{"formula": "rhombohedral CaBi2SnO6", "sg": "R-3", "xc": "PBE", "wavenumber of the lowest-lying optical phonon at the Brillouin zone centre (negative if imaginary) [cm-1]": 88.59}